Calculated properties

Cr2RhN in R3m by MACE-MPA-0 (machine-learned potential) => E_f -0.32 eV atom⁻¹
MgSrCs2Br6 in Fm-3m, cubic by vdW-DF2 (remark: doubtful: it includes the strain energy of another functional's geometry) => E_f -2.28 eV atom⁻¹